Simulation summary

formula, symmetry, functional, remark, formation energy [eV/atom]
tetragonal calcium rhodium nitride (CaRhN), P4/mmm, N12, doubtful: it includes the strain energy of another functional's geometry, -0.46
Hf2AlB6, P6/mmm, r2SCAN meta-GGA, -, -0.66